## amorphous InGaZnO4, O atom (bonded to 1 In and 2 Zn; to 1 In and 3 Zn without the defect; 3.75 Å from the defect) at an O vacancy holding one H (charge +1; as H on metal; the missing O was bonded to 1 Ga and 2 Zn; nearest metals Zn at 1.9 Å, Zn at 2.1 Å, Ga at 2.1 Å, Zn at 2.8 Å and In at 3.3 Å)
r2SCAN results
remark: such values missed their lab check; a learned potential made the glass; includes a lasting rearrangement of the glass
¹⁷O C_Q: 4.61 MHz
electric field gradient asymmetry parameter: 0.32

## amorphous phase of In-Ga-Zn-O with 3:1:2 cation stoichiometry, O atom (bonded to 2 In and 1 Ga; 3.35 Å from the defect) at an O vacancy (charge 0; the missing O was bonded to 1 In and 3 Zn; nearest metals In at 1.7 Å, Zn at 2.0 Å, Zn at 2.3 Å, Zn at 2.5 Å and Zn at 3.4 Å)
r2SCAN results
remark: such values missed their lab check; a learned potential made the glass; it may ionize in a larger cell
¹⁷O C_Q: 5.01 MHz
electric field gradient asymmetry parameter: 0.33

## amorphous phase of In-Ga-Zn-O with 2:2:1 cation stoichiometry, O atom (bonded to 2 Ga and 2 Zn; 3.06 Å from the defect) at interstitial H (charge -1; as a hydroxyl; nearest metals Zn at 2.3 Å, Zn at 2.4 Å, Ga at 2.7 Å, Zn at 2.7 Å and Ga at 2.7 Å)
HSE06 on r2SCAN geometries results
remark: such values missed their lab check; a learned potential made the glass; the structure isn't a minimum in HSE06; metals trap two of the electrons, and in HSE06 such forms are almost never as stable as charge +1
¹⁷O C_Q: -3.40 MHz

## amorphous oxide of In and Ga in the atomic ratio 1:1, O atom (bonded to 2 In and 2 Ga at 1.94 to 2.42 Å), defect-free, quenched sample 1
HSE06 on r2SCAN geometries results
remark: such values missed their lab check; a learned potential made the glass
¹⁷O C_Q: 3.05 MHz